formula; case; method; remark; γ_surf (mean of both faces, relative to the crystal and free HF and H2O at 0 K) [J/m2]; relative energy (references: monoclinic P21/c bulk, free HF and free H2O, 0 K) [meV per cation]; energy of the exchange reaction between the bare film and HF, evolving H2O, per O replaced by 2 F (negative if exothermic) [eV]; ΔE above the lowest-energy configuration found for the same film [meV per cation]; vacuum-level difference ΔE_vac between the two sides (absolute value) [eV]; ionization potential change ΔI compared with the bare slab (bulk valence band top to vacuum level, both faces averaged) [eV]
a free-standing (111) film of 2 cation layers cut from monoclinic (P21/c) HfO2; with 4 × (O replaced by 2 F) on each face per 49 Å² cell; r2SCAN+rVV10; "not checked against measurements; it may have no barrier to the lower form; only metastable"; -0.71; -538.2; -1.814; 60; 0.00; 2.81